Relaxed structures from a DFT study of B on O's site in Zn2SnO4 (P4122)

They can include metastable forms and reference structures, such as a clean host or a free molecule. Learned potentials proposed many of the starting structures, and made any amorphous part.

A periodic cell (BO159Sn40Zn80, charge +4, atomic moments summing to 0.7 μB), relaxed in r2SCAN:
280
Lattice="6.133 12.266 -8.6148 6.133 12.266 8.6148 12.266 -6.133 -8.6148" pbc="T T T"
Zn 17.022 6.129 -15.082
O 18.345 7.689 -15.135
Zn 18.464 10.909 -13.11
O 16.827 3.229 -12.988
O 16.896 9.372 -13.004
Sn 15.324 4.707 -12.923
O 13.833 6.085 -12.856
O 16.838 6.091 -12.941
O 20.004 9.365 -12.948
O 13.884 9.325 -12.846
Zn 16.697 7.723 -11.919
O 15.162 4.564 -10.857
Sn 19.953 9.319 -10.913
O 15.164 10.647 -10.888
Zn 13.646 0.003 -10.759
Sn 13.682 3.056 -10.773
O 12.304 4.552 -10.821
Zn 13.593 6.105 -10.775
Sn 13.652 9.181 -10.792
O 12.325 10.704 -10.829
Zn 19.95 12.352 -10.83
O 12.316 1.556 -10.714
O 15.193 1.588 -10.689
O 12.304 7.687 -10.682
O 15.165 7.703 -10.679
O 18.486 13.759 -10.715
O 21.356 13.864 -10.686
O 18.185 8.103 -10.453
Zn 16.8 4.501 -9.77
Zn 10.692 4.562 -9.684
Zn 10.707 10.7 -9.684
Zn 16.187 10.862 -9.354
B 18.174 8.733 -9.221
O 13.836 0.068 -8.671
O 13.841 2.924 -8.698
O 13.782 6.174 -8.654
O 7.712 9.058 -8.699
O 13.982 9.121 -8.719
O 19.421 9.143 -8.743
O 7.717 12.319 -8.668
O 13.915 12.286 -8.689
O 19.979 12.294 -8.746
O 19.965 15.171 -8.68
Zn 12.279 -4.773 -8.62
O 10.696 0.06 -8.574
Zn 12.262 1.374 -8.618
Sn 15.334 1.435 -8.621
O 16.745 6.128 -8.59
Zn 12.222 7.494 -8.604
Sn 15.282 7.497 -8.643
Sn 9.189 7.558 -8.611
O 16.974 9.082 -8.591
O 10.727 12.319 -8.567
Zn 12.283 13.625 -8.628
Zn 18.418 13.646 -8.606
Sn 21.481 13.715 -8.602
Sn 15.323 13.771 -8.596
O 10.679 2.919 -8.522
O 10.679 6.177 -8.55
O 10.703 9.05 -8.528
O 16.835 12.361 -8.494
O 16.843 15.199 -8.532
Zn 18.474 6.362 -7.834
Zn 13.852 -1.568 -7.593
Zn 13.78 4.538 -7.533
Zn 7.681 4.571 -7.542
Zn 7.681 10.7 -7.549
Zn 13.778 10.721 -7.481
Zn 19.965 16.843 -7.529
Zn 19.908 10.84 -7.45
O 15.464 7.773 -6.598
O 9.366 13.84 -6.56
O 9.355 -4.557 -6.535
Sn 10.845 -3.077 -6.495
O 12.214 -1.566 -6.481
Zn 10.875 -0.001 -6.5
O 9.332 1.553 -6.539
O 12.197 1.552 -6.506
O 15.486 1.608 -6.547
Sn 10.818 3.054 -6.452
Zn 10.868 6.12 -6.462
O 6.076 7.711 -6.506
O 9.335 7.714 -6.543
O 12.204 7.705 -6.529
Sn 10.814 9.199 -6.458
Zn 10.886 12.273 -6.465
O 12.225 13.826 -6.534
O 18.349 13.82 -6.52
O 21.601 13.848 -6.539
O 15.474 13.859 -6.533
Sn 10.861 15.336 -6.502
Sn 16.987 15.34 -6.453
Zn 17.022 18.386 -6.459
O 9.364 -1.581 -6.387
O 9.324 4.54 -6.377
O 12.194 4.554 -6.389
O 18.281 7.634 -6.372
Sn 4.708 9.208 -6.445
Sn 16.993 9.194 -6.365
O 6.082 10.714 -6.387
O 9.327 10.704 -6.376
O 12.188 10.701 -6.389
O 15.494 10.652 -6.398
O 18.31 10.706 -6.364
Zn 16.994 12.309 -6.385
O 12.22 16.844 -6.413
O 15.483 16.819 -6.378
O 18.357 16.831 -6.398
O 21.616 16.834 -6.37
O 15.447 4.569 -6.34
Zn 16.655 6.201 -6.205
Zn 7.714 13.781 -5.459
Zn 7.673 1.57 -5.403
Zn 13.825 1.58 -5.419
Zn 7.693 7.686 -5.388
Zn 13.825 13.832 -5.378
Zn 19.96 13.84 -5.369
Zn 19.965 19.942 -5.4
Zn 13.751 7.685 -5.34
O 4.518 3.199 -4.416
O 10.68 3.195 -4.382
O 16.867 3.231 -4.424
O 4.56 6.073 -4.372
O 10.695 6.072 -4.37
O 10.68 9.347 -4.391
O 10.679 12.219 -4.354
O 10.689 15.473 -4.416
O 16.824 15.464 -4.389
Sn 9.272 17.013 -4.4
O 16.837 18.337 -4.363
O 10.745 18.383 -4.405
Zn 6.153 -1.381 -4.32
Sn 9.222 -1.431 -4.333
O 7.723 -0.06 -4.268
O 10.765 -0.105 -4.313
O 13.847 -0.073 -4.251
Sn 9.19 4.698 -4.311
Zn 6.126 4.755 -4.324
Zn 12.251 4.758 -4.306
O 16.802 6.042 -4.255
O 7.69 6.072 -4.261
O 13.846 6.051 -4.255
O 16.799 9.322 -4.342
Sn 9.189 10.837 -4.319
Sn 15.308 10.828 -4.295
Zn 6.129 10.901 -4.301
Zn 12.246 10.888 -4.292
O 13.815 12.202 -4.263
O 16.805 12.202 -4.34
O 19.952 12.216 -4.252
Zn 12.3 17.023 -4.328
Sn 15.341 16.959 -4.305
Zn 18.398 17.022 -4.306
O 13.847 18.342 -4.257
O 7.695 3.201 -4.236
O 13.841 3.166 -4.197
Sn 15.314 4.633 -4.234
O 13.838 9.329 -4.226
O 7.695 9.362 -4.232
O 19.954 9.356 -4.212
Zn 18.383 10.919 -4.24
O 7.694 12.26 -4.183
O 13.838 15.471 -4.223
O 19.973 15.48 -4.225
Zn 10.77 13.834 -3.282
Zn 4.578 1.567 -3.24
Zn 10.715 1.56 -3.231
Zn 4.567 7.691 -3.242
Zn 10.709 7.69 -3.242
Zn 16.826 13.835 -3.213
Zn 16.821 19.936 -3.225
Zn 10.747 19.979 -3.246
Zn 16.837 7.693 -3.15
O 9.16 16.892 -2.294
Zn 7.49 0.023 -2.188
Sn 7.559 3.071 -2.167
O 9.053 4.549 -2.243
O 15.181 4.524 -2.192
O 2.923 4.561 -2.235
O 6.182 4.565 -2.228
O 12.313 4.554 -2.215
Zn 7.498 6.127 -2.168
Sn 7.571 9.186 -2.174
O 6.222 10.748 -2.172
O 9.076 10.683 -2.241
O 12.33 10.699 -2.213
O 15.181 10.683 -2.234
O 18.46 10.697 -2.187
Sn 13.698 15.334 -2.153
O 12.331 16.836 -2.223
O 15.19 16.816 -2.235
Zn 13.655 18.402 -2.156
Sn 13.702 21.462 -2.157
O 2.932 1.571 -2.087
O 6.194 1.564 -2.104
O 9.069 1.573 -2.059
Sn 13.673 3.061 -2.123
Zn 13.633 6.128 -2.147
O 6.185 7.712 -2.114
O 9.063 7.707 -2.087
O 12.321 7.693 -2.105
O 15.176 7.696 -2.063
O 18.477 7.688 -2.096
Sn 13.696 9.191 -2.145
Sn 19.838 9.199 -2.142
Zn 7.61 12.202 -2.129
Zn 13.641 12.264 -2.149
O 12.299 13.842 -2.079
O 15.171 13.836 -2.072
O 12.33 19.965 -2.099
O 15.189 19.974 -2.067
O 8.945 13.877 -2.021
Zn 4.574 4.581 -1.089
Zn 10.695 4.58 -1.09
Zn 16.861 4.571 -1.06
Zn 10.733 10.656 -1.086
Zn 16.831 10.71 -1.082
Zn 10.779 16.889 -1.058
O 1.592 2.908 -0.082
O 7.69 2.935 -0.087
O 7.706 6.18 -0.07
O 13.839 6.177 -0.055
O 7.717 9.008 -0.11
O 13.842 9.046 -0.078
O 7.827 12.186 -0.08
O 13.838 12.314 -0.052
O 13.814 15.178 -0.079
O 13.82 18.454 -0.053
Sn 3.088 1.422 -0.021
O 4.577 6.203 0.045
Zn 6.143 7.495 -0.022
Sn 9.222 7.53 -0.02
Zn 12.28 7.492 -0.001
Sn 15.334 7.553 0.003
O 10.735 12.302 0.044
Sn 9.239 13.622 0.009
Zn 12.295 13.627 0.008
Sn 15.331 13.697 -0.003
Zn 12.275 19.791 0.008
O 4.568 2.924 0.059
O 10.719 6.175 0.055
O 16.841 6.19 0.054
O 16.82 9.05 0.065
O 4.553 9.069 0.068
O 10.687 9.05 0.093
O 10.525 15.229 0.061
O 10.703 18.472 0.072
O 10.695 21.332 0.099
Zn 7.708 4.588 1.081
Zn 13.84 10.692 1.061
Zn 7.847 10.431 1.168
O 9.24 13.87 2.027
Zn 4.812 6.171 2.116
O 9.341 7.723 2.056
O 12.223 7.67 2.095
O 6.104 7.766 2.077
Sn 4.711 9.241 2.118
O 6.083 10.808 2.085
O 12.16 13.847 2.073
Sn 10.78 15.347 2.139
O 3.234 4.572 2.183
Sn 10.872 9.17 2.166
O 12.239 10.679 2.214
Zn 10.943 12.238 2.165
O 9.288 16.827 2.233
O 12.172 16.822 2.181
Zn 10.899 18.418 2.166
O 9.403 10.689 2.26
Zn 7.709 7.681 3.231
Zn 7.709 13.831 3.338
O 10.715 9.326 4.236
O 10.715 12.213 4.238
Sn 9.232 10.822 4.335
Zn 6.143 10.895 4.32
Sn 9.186 16.98 4.315
O 7.714 9.353 4.373
O 7.711 12.179 4.363
O 6.197 10.694 6.41
O 9.07 10.68 6.389
Zn 7.519 12.253 6.474

A periodic cell (BO63Sn16Zn32, charge +5), relaxed in HSE06 with forces of up to 0.14 eV/Å left:
112
Lattice="6.133 6.133 -8.6148 6.133 -6.133 -8.6148 -6.133 6.133 -8.6148" pbc="T T T"
Zn 4.737 6.141 -23.696
O 4.527 3.214 -21.651
O 4.563 6.082 -21.588
O 7.709 3.223 -21.473
Zn 6.116 4.761 -21.54
Zn 4.395 7.736 -20.597
O 2.916 4.567 -19.504
O 6.236 1.536 -19.372
Sn 7.575 3.057 -19.415
O 6.239 4.593 -19.432
O 2.95 1.6 -19.288
O 9.093 1.604 -19.312
O 2.897 7.737 -19.328
Zn 4.547 4.553 -18.401
O 7.727 2.885 -17.36
O 1.708 9.124 -17.364
Zn 0.03 1.356 -17.252
Zn 6.15 1.411 -17.263
O 1.569 2.94 -17.342
O 1.583 6.208 -17.307
O 4.532 6.211 -17.285
Sn 3.056 7.54 -17.304
O 10.713 0.064 -17.186
Sn 9.23 1.428 -17.244
Sn 3.067 1.539 -17.219
O 4.565 2.984 -17.164
Zn 0.049 7.496 -17.226
O 4.568 0.154 -17.114
Zn 1.567 4.575 -16.223
Zn 7.818 4.315 -16.072
Zn 1.489 10.715 -16.106
O 3.213 7.804 -15.256
O -0.052 1.549 -15.162
O 9.341 1.599 -15.186
O 3.215 1.678 -15.163
O 6.083 1.657 -15.151
O -0.097 7.733 -15.177
Sn -1.405 3.047 -15.118
Sn 4.726 3.148 -15.127
O -0.035 4.542 -15.093
O 6.068 4.714 -15.145
Zn -1.322 6.118 -15.065
Sn -1.493 9.218 -15.083
O 9.3 -1.568 -15.006
O 6.041 -1.529 -15.015
Zn 4.761 0.093 -15.038
O 3.202 4.614 -14.976
O -0.11 10.691 -15.029
Zn 4.43 6.256 -14.853
Zn 1.563 1.494 -14.077
Zn 7.696 1.567 -14.012
Zn 1.494 7.747 -14.016
Zn 0.045 4.76 -13.13
O 4.537 -2.919 -13.011
Sn 3.063 -1.435 -12.954
O 4.547 -0.061 -12.998
O 4.552 3.24 -13.041
O -1.522 3.253 -13.045
O -1.503 6.034 -12.951
Zn 6.139 -1.365 -12.909
Sn 9.187 -1.418 -12.939
O 7.7 -0.043 -12.888
O 7.722 3.237 -12.871
Sn -3.038 4.708 -12.947
Sn 3.075 4.686 -12.927
Zn 6.159 4.806 -12.945
O 1.558 6.04 -12.859
O 4.533 6.069 -12.89
O 7.709 -2.904 -12.848
O 1.576 -0.028 -12.808
O 1.53 3.224 -12.823
Zn 4.713 1.549 -11.954
Zn -1.556 7.701 -11.854
O 2.967 -1.627 -10.889
O 6.22 -1.575 -10.852
Sn 1.674 2.955 -10.871
O -3.25 4.531 -10.908
Sn 7.59 -3.061 -10.795
Zn 7.503 -0.009 -10.798
Sn 7.529 3.07 -10.816
O 2.857 4.553 -10.847
O 6.182 4.569 -10.839
Zn 1.563 6.272 -10.837
O 6.231 -4.558 -10.711
Zn 1.55 -0.168 -10.738
O 6.18 1.584 -10.686
O 2.921 1.478 -10.608
O -0.252 2.279 -10.593
Zn 4.636 -1.636 -9.726
Zn 4.634 4.596 -9.661
B -0.283 2.822 -9.327
Zn -2.361 4.815 -9.297
O 0.981 3.213 -8.907
O 1.578 6.204 -8.766
O 1.711 -0.042 -8.711
O -4.437 6.156 -8.693
O 4.675 -0.017 -8.56
Sn 3.209 1.265 -8.573
O -1.449 3.035 -8.626
O 4.556 -3.228 -8.542
O 4.405 2.926 -8.546
Zn 0.096 0.323 -7.882
Zn 1.517 4.759 -7.468
O 3.151 1.58 -6.585
O 3.269 -1.574 -6.38
O -0.113 1.559 -6.415
Sn -1.405 3.105 -6.41
O -2.917 4.542 -6.411
Zn 1.574 1.586 -5.311
O 1.602 -0.068 -4.27
Zn -1.512 1.611 -3.194
Zn 1.37 0.025 -2.188

A periodic cell (BO63Sn16Zn32, charge +4, net moment 1 μB), relaxed in HSE06 with forces of up to 0.23 eV/Å left:
112
Lattice="6.133 6.133 -8.6148 6.133 -6.133 -8.6148 -6.133 6.133 -8.6148" pbc="T T T"
Zn 4.747 6.142 -23.695
O 4.521 3.215 -21.658
O 4.556 6.081 -21.584
O 7.699 3.229 -21.466
Zn 6.113 4.757 -21.546
Zn 4.431 7.719 -20.544
O 2.911 4.572 -19.502
O 6.243 1.541 -19.376
Sn 7.574 3.075 -19.406
O 6.233 4.612 -19.428
O 2.952 1.601 -19.294
O 9.081 1.602 -19.315
O 2.886 7.724 -19.317
Zn 4.545 4.554 -18.396
O 7.729 2.876 -17.358
O 1.683 9.116 -17.366
Zn 6.166 1.392 -17.27
Sn 9.231 1.422 -17.253
O 1.581 2.946 -17.342
O 1.548 6.211 -17.301
Sn 3.031 7.539 -17.29
O 10.727 0.076 -17.18
Zn 0.035 1.367 -17.249
Sn 3.073 1.526 -17.227
O 4.576 2.968 -17.178
O 4.488 6.177 -17.216
O 4.579 0.14 -17.129
Zn 1.565 4.575 -16.209
Zn 7.86 4.332 -16.101
Zn 1.502 10.725 -16.127
O -0.041 1.551 -15.159
O 6.099 1.636 -15.165
O 9.351 1.596 -15.188
O 3.244 1.659 -15.179
O 6.104 4.699 -15.165
O -0.112 7.73 -15.175
O 3.188 7.816 -15.248
Sn -1.394 3.044 -15.102
Sn 4.753 3.142 -15.144
O -0.045 4.561 -15.089
Zn -1.358 6.124 -15.103
Sn -1.501 9.216 -15.096
O 9.295 -1.565 -15.003
O 6.03 -1.526 -15.001
Zn 4.753 0.093 -15.026
O 3.225 4.603 -15
O -0.108 10.688 -15.037
Zn 4.406 6.259 -14.88
Zn 1.587 1.518 -14.07
Zn 7.704 1.568 -14.013
Zn 1.482 7.746 -14.012
O 4.614 3.244 -13.071
Zn 0.08 4.769 -13.107
O 4.528 -2.908 -12.999
O 4.528 -0.043 -12.975
O -1.501 3.235 -13.021
Zn 6.18 4.808 -12.966
O -1.494 6.037 -12.96
Sn 3.048 -1.425 -12.948
Sn 9.18 -1.419 -12.939
Zn 6.12 -1.349 -12.895
O 7.693 -0.043 -12.885
O 1.616 3.212 -12.918
O 7.749 3.233 -12.865
Sn -3.013 4.698 -12.936
Sn 3.118 4.676 -12.938
O 1.604 6.054 -12.895
O 4.566 6.082 -12.925
O 7.701 -2.903 -12.843
O 1.56 -0.034 -12.836
Zn 4.624 1.586 -11.916
Zn -1.547 7.7 -11.862
O 2.937 -1.585 -10.885
Sn 1.52 3.176 -10.888
O -3.221 4.521 -10.897
O 3.003 4.593 -10.88
Zn 1.546 6.232 -10.853
Sn 7.584 -3.055 -10.79
O 6.203 -1.57 -10.837
Zn 1.496 -0.064 -10.766
Zn 7.479 0.001 -10.796
Sn 7.53 3.069 -10.816
O 6.216 4.586 -10.847
O 6.228 -4.553 -10.715
O 6.159 1.597 -10.701
O 2.802 1.627 -10.636
O -0.236 1.999 -10.451
Zn 4.601 -1.6 -9.714
Zn 4.648 4.611 -9.682
Zn -2.176 4.769 -9.383
B -0.25 2.63 -9.233
O 0.994 3.029 -8.759
O 1.59 6.177 -8.763
O 1.71 -0.059 -8.711
O -4.461 6.182 -8.69
O 4.596 0.047 -8.592
Sn 3.118 1.364 -8.627
Zn 6.135 1.379 -8.625
O -1.443 2.987 -8.604
O 4.548 -3.213 -8.534
O 4.418 2.951 -8.548
Zn 0.095 0.286 -7.871
Zn 1.502 4.718 -7.473
O 3.122 1.599 -6.611
O 3.284 -1.579 -6.368
O -0.132 1.544 -6.402
Sn -1.417 3.1 -6.397
O -2.919 4.548 -6.405
Zn 1.57 1.584 -5.315
O 1.627 -0.071 -4.268
Zn -1.524 1.601 -3.197
Zn 1.384 0.031 -2.182

A periodic cell (BO63Sn16Zn32, charge +3), relaxed in HSE06 with forces of up to 0.20 eV/Å left:
112
Lattice="6.133 6.133 -8.6148 6.133 -6.133 -8.6148 -6.133 6.133 -8.6148" pbc="T T T"
Zn 4.822 6.132 -23.681
O 4.574 3.181 -21.646
O 4.595 6.025 -21.592
O 7.751 3.179 -21.454
Sn 3.092 4.659 -21.55
Zn 6.172 4.729 -21.54
Zn 4.421 7.641 -20.576
O 2.951 4.534 -19.504
Sn 7.61 3.074 -19.387
O 6.28 4.612 -19.418
O 2.972 1.587 -19.254
O 6.257 1.555 -19.334
O 9.124 1.618 -19.286
O 2.893 7.697 -19.316
Zn 4.586 4.523 -18.362
O 1.626 0.083 -17.271
O 7.74 0.103 -17.332
O 7.752 2.927 -17.33
O 1.56 2.96 -17.337
O 1.553 6.159 -17.299
Sn 3.021 7.502 -17.273
O 1.611 9.043 -17.346
Zn 0.038 1.397 -17.213
Sn 3.035 1.546 -17.16
Zn 6.165 1.475 -17.225
Sn 9.254 1.472 -17.222
O 4.473 6.11 -17.159
Zn 0.042 7.5 -17.23
O 10.736 0.097 -17.136
O 4.568 0.227 -17.082
O 4.555 2.977 -17.11
Zn 7.74 4.479 -16.087
Zn 1.558 4.568 -16.145
O 9.358 1.585 -15.163
O 3.245 7.747 -15.245
O -0.022 1.577 -15.07
O 6.088 1.606 -15.122
O 3.192 1.654 -15.106
Sn -1.408 3.048 -15.058
Sn 4.714 3.099 -15.056
O -0.046 7.68 -15.119
Sn -1.411 9.181 -15.086
Zn 4.763 0.045 -15.05
O -0.02 4.519 -14.964
O 6.066 4.612 -15.041
Zn -1.294 6.097 -15.027
Zn 4.653 6.133 -15.022
O -0.044 10.669 -15.028
O 3.178 4.55 -14.934
Zn 7.706 1.57 -13.991
Zn 1.563 7.667 -13.985
Zn 1.575 1.582 -13.904
Sn 3.107 -1.494 -12.979
O 4.598 -0.127 -13.033
O -1.568 3.194 -12.99
O 4.566 3.207 -12.997
O 4.551 6.079 -12.986
O 7.738 -2.95 -12.865
Zn 6.165 -1.429 -12.944
O 7.734 -0.101 -12.929
Zn 0.045 4.632 -12.917
Sn 3.088 4.67 -12.891
Zn 6.149 4.786 -12.93
O -1.499 5.99 -12.89
O 1.62 -0.094 -12.849
O 7.732 3.212 -12.84
O 1.554 6.013 -12.813
O 1.579 3.206 -12.536
Zn 4.672 1.496 -11.93
Zn -1.526 7.684 -11.845
O 3.019 -1.645 -10.906
O 6.234 -1.6 -10.868
O -3.288 4.575 -10.897
Sn 7.607 -3.084 -10.799
Zn 1.647 -0.101 -10.804
Zn 7.505 -0.028 -10.813
Sn 7.539 3.054 -10.791
O 6.213 4.571 -10.834
O 3.034 4.699 -10.827
Zn 1.577 6.258 -10.804
O 6.23 -4.562 -10.717
O 3.074 1.398 -10.715
O 6.215 1.543 -10.73
Sn 1.81 3.087 -10.459
O -0.289 1.765 -10.373
O -0.291 4.129 -10.364
B -0.732 2.95 -9.851
Zn 4.658 -1.607 -9.705
Zn -1.926 5.043 -9.694
Zn 4.685 4.63 -9.633
O 1.71 -0.036 -8.712
O -1.6 2.972 -8.741
Sn 3.209 1.326 -8.634
O 4.597 -3.207 -8.498
O 4.664 -0.009 -8.528
Zn 0.051 0.847 -8.504
O 4.573 2.913 -8.538
Zn -4.572 4.572 -7.554
Zn 1.602 4.889 -7.362
O -0.036 1.579 -6.653
O 3.209 1.582 -6.602
Sn -1.4 3.058 -6.505
O -0.06 4.552 -6.491
O 3.258 -1.582 -6.363
O -2.884 4.508 -6.432
O 3.236 4.539 -6.383
Zn 1.573 1.554 -5.417
O -1.534 3.169 -4.467
Sn 3.071 -1.434 -4.327
O 1.593 -0.054 -4.292
Zn -1.504 1.566 -3.24
Zn 1.377 0.021 -2.162

A periodic cell (BO63Sn16Zn32, charge +1), relaxed in HSE06 with forces of up to 0.25 eV/Å left:
112
Lattice="6.133 6.133 -8.6148 6.133 -6.133 -8.6148 -6.133 6.133 -8.6148" pbc="T T T"
Zn 4.716 6.118 -23.692
O 4.556 3.179 -21.621
Zn 6.121 4.742 -21.565
O 4.548 6.057 -21.592
O 7.701 3.203 -21.463
Sn 3.082 4.664 -21.487
O 6.175 1.652 -19.395
Sn 7.565 3.135 -19.405
O 2.925 4.52 -19.444
O 6.185 4.599 -19.449
O 2.929 1.55 -19.255
O 9.055 1.611 -19.329
O 2.962 7.697 -19.271
Zn 4.574 4.566 -18.31
O 7.59 0.232 -17.527
O 1.561 0.046 -17.264
Sn 9.218 1.503 -17.279
Zn 6.04 1.557 -17.299
O 1.57 2.906 -17.311
O 7.71 2.931 -17.348
O 1.56 6.195 -17.274
O 1.605 9.048 -17.314
O 10.636 0.079 -17.185
Sn 3.031 1.429 -17.182
O 4.528 6.158 -17.151
Sn 3.057 7.55 -17.214
O 4.558 0.094 -17.134
O 4.52 2.934 -17.119
Zn 1.574 4.565 -16.175
Zn 7.687 4.562 -16.13
Zn 1.536 10.685 -16.135
O 6.075 1.565 -15.152
O 9.3 1.569 -15.218
O 3.206 7.661 -15.154
Zn 4.803 -0.028 -15.068
O -0.091 1.561 -15.123
O 3.179 1.592 -15.135
Sn -1.464 3.043 -15.094
Sn 4.687 3.044 -15.052
O -0.089 4.537 -15.102
Zn -1.427 6.118 -15.114
Zn 4.752 6.101 -15.058
O -0.084 7.666 -15.119
Sn -1.44 9.164 -15.069
O 3.187 4.507 -14.95
O 6.06 4.536 -15.006
O -0.101 10.684 -15.037
O 9.337 -1.635 -14.916
O 6.021 -1.648 -14.85
Zn 7.685 1.522 -13.986
Zn 1.53 1.56 -13.965
Zn 1.547 7.713 -14.038
Zn 0.07 4.678 -13.115
O 4.498 -2.986 -12.99
Sn 3.063 -1.447 -12.951
O 4.576 -0.114 -13.019
O -1.523 3.197 -13.017
O 4.577 3.174 -13.007
O 1.583 6.012 -12.959
O 4.58 6.032 -12.97
O 1.553 -0.095 -12.911
O 7.719 -0.101 -12.856
Sn 3.109 4.642 -12.896
Sn -3.019 4.661 -12.895
Zn 6.17 4.721 -12.914
O -1.488 5.988 -12.922
O 7.739 -2.975 -12.799
Zn 6.121 -1.423 -12.846
O 7.769 3.179 -12.814
O 1.525 3.241 -12.698
Zn 4.671 1.491 -11.895
Zn -1.598 7.674 -11.868
Zn -1.533 1.539 -11.839
Zn 4.601 7.664 -11.848
Zn 1.407 6.363 -11.073
O 2.937 -1.592 -10.89
O 3.001 4.553 -10.857
Sn 7.571 -3.1 -10.751
O 6.209 -1.597 -10.798
Zn 1.407 0.001 -10.814
Zn 7.537 -0.023 -10.757
O 3.036 1.385 -10.849
Sn 7.608 3.04 -10.759
O -3.144 4.512 -10.834
O 6.248 4.54 -10.815
O 6.203 -4.595 -10.698
O 6.249 1.549 -10.721
O 0.073 1.606 -10.686
Sn 1.64 2.944 -10.63
O 0.365 4.693 -10.136
Zn 4.566 -1.518 -9.699
Zn 4.631 4.559 -9.668
Zn -1.679 4.551 -9.521
B 1.057 5.05 -8.978
O 1.546 -0.007 -8.687
Sn 3.009 1.457 -8.675
Zn 6.125 -4.777 -8.605
O 4.514 0.094 -8.569
Zn -0.031 1.245 -8.646
Zn 6.109 1.378 -8.628
O 4.545 -3.186 -8.539
O -1.571 2.881 -8.479
O 4.595 2.929 -8.508
Zn 1.544 4.223 -7.24
O -0.031 1.561 -6.553
O 3.186 1.578 -6.559
Sn -1.462 3.006 -6.414
O -2.938 4.502 -6.385
O 3.212 -1.6 -6.347
Zn 1.568 1.509 -5.359
O 1.621 -0.105 -4.235
Zn 1.402 -0.019 -2.142

A periodic cell (BO63Sn16Zn32, charge +2, net moment 1 μB), relaxed in HSE06 with forces of up to 0.12 eV/Å left:
112
Lattice="6.133 6.133 -8.6148 6.133 -6.133 -8.6148 -6.133 6.133 -8.6148" pbc="T T T"
Zn 4.791 6.139 -23.668
O 4.535 3.232 -21.668
O 4.561 6.05 -21.607
O 7.718 3.141 -21.469
Sn 3.061 4.705 -21.515
Zn 6.129 4.714 -21.537
Zn 4.552 7.638 -20.469
O 2.928 4.522 -19.469
Sn 7.578 3.011 -19.413
O 6.204 4.506 -19.436
O 9.059 1.593 -19.309
O 6.022 1.695 -19.312
O 2.944 7.69 -19.289
O 2.859 1.575 -19.231
Zn 4.579 4.534 -18.306
Sn 9.266 1.458 -17.309
O 7.681 2.823 -17.32
O 1.567 2.928 -17.295
O 1.587 6.188 -17.274
O 1.621 9.045 -17.306
O 1.589 0.057 -17.242
Zn 0.042 1.404 -17.183
Sn 3.041 1.459 -17.168
Zn 6.064 1.522 -17.227
Zn 0.027 7.485 -17.235
Sn 3.08 7.54 -17.239
O 4.588 0.121 -17.136
O 10.74 0.099 -17.131
O 4.51 2.946 -17.064
O 4.522 6.119 -17.131
Zn 1.614 4.574 -16.169
Zn 7.676 4.508 -16.095
Zn 1.562 10.688 -16.13
O 9.285 1.562 -15.227
O 3.238 7.67 -15.176
O -0.073 1.603 -15.069
O 3.19 1.577 -15.105
O 6.058 1.571 -15.114
O -0.089 4.5 -15.134
Zn -1.338 6.106 -15.055
O -0.085 7.684 -15.139
Sn -1.442 9.183 -15.103
O 9.361 -1.577 -14.974
Zn 4.717 0.01 -15.037
Sn 4.667 3.063 -14.987
O 6.055 4.543 -14.963
Zn 4.713 6.095 -15.021
O -0.079 10.669 -15.039
O 3.168 4.51 -14.865
Zn 1.58 7.7 -14.094
Zn 1.565 1.468 -13.963
Zn 7.68 1.586 -13.974
Zn 0.213 4.285 -13.247
O 1.505 5.941 -13.058
O 4.573 -2.959 -13.024
O 4.563 -0.115 -12.991
O -1.497 3.211 -12.999
Sn 3.073 -1.492 -12.932
Zn 6.12 -1.405 -12.887
O 1.568 -0.139 -12.874
O 7.693 -0.08 -12.902
O 4.539 3.213 -12.902
Sn -2.992 4.706 -12.858
Zn 6.182 4.758 -12.895
O 4.562 6.05 -12.901
O 7.729 -2.941 -12.819
O 7.786 3.215 -12.799
Sn 3.089 4.705 -12.793
O -1.471 6.089 -12.838
O 1.661 3.144 -12.57
Zn -1.827 7.887 -11.851
Zn 4.646 1.485 -11.847
Zn 0.187 6.289 -11.719
O 2.928 -1.642 -10.872
O 6.203 -1.555 -10.82
Zn 1.414 -0.131 -10.766
Zn 7.533 -0.006 -10.764
O -3.125 4.52 -10.812
O 6.246 4.555 -10.793
O 6.188 -4.562 -10.681
Sn 7.536 -3.062 -10.746
O 0.003 1.418 -10.698
O 3.032 1.354 -10.706
O 6.242 1.564 -10.702
Sn 7.609 3.052 -10.748
O 2.858 4.836 -10.584
Sn 1.478 2.764 -10.532
O 0.482 4.812 -10.404
B 1.712 5.263 -9.931
Zn 4.577 -1.555 -9.714
Zn 4.733 4.603 -9.57
Zn -1.686 4.587 -9.471
O 1.717 5.986 -8.758
O 1.585 -0.008 -8.641
Zn -0.037 1.163 -8.594
Sn 3.113 1.334 -8.63
O 4.547 -3.188 -8.542
O 4.603 0.023 -8.531
O -1.527 2.881 -8.523
O 4.519 2.915 -8.541
Zn 1.558 4.76 -7.188
O 3.192 1.583 -6.576
Sn 4.617 -3.098 -6.501
O -0.04 1.54 -6.547
Sn -1.426 3.017 -6.454
O -2.909 4.5 -6.38
O -0.106 4.553 -6.408
O 3.224 -1.564 -6.312
Zn 1.555 1.534 -5.371
O 1.638 -0.07 -4.211
Zn -1.554 1.571 -3.198
Zn 1.374 0.013 -2.119
